Ba1 Cr1 Se3 (Pm-3m, no. 221) / PBEsol (remark: not the ground state) / atomic volume 23.8 A^3/atom
Cs3VO2S2 (Imm2) / r2SCAN (remark: doubtful) / electron effective mass m* 2.42 m0
C$_{10}$H$_8$N$_2$S (P-1, no. 2), pressurized to 1.5 GPa / LDA / hole effective mass (harmonic mean over directions) 2.989 m0
Cd2SeTe (R3m) / PBEsol / density ρ 5.750 g cm⁻³ / mean nearest-neighbor separation 2.696 Å / unit-cell parameter a 4.452 Å / unit cell dimension c 43.55 Å / mean bond length between the Cd site and its 4 nearest neighbours 2.727 Å
Mo1 Pd10 V1 (C2/m, no. 12) / PET-OMat-S (machine-learned potential) (remark: without LO-TO splitting) / ω$_{max}$(Γ) 226 cm-1
Hg1 Pb2 Sr4 (R-3m, no. 166) / SevenNet-l3i5 (machine-learned potential) (remark: without LO-TO splitting) / ω$_{max}$(Γ) 98 cm-1
C28H32ZnO9 (C2) / GW (G0W0@r²SCAN) / calculated energy gap 5.04 eV
Ba4 I1 Sb1 Te2 (Cmme, no. 67) / PET-OMat-S (machine-learned potential) / atomic volume 45.2 A^3/atom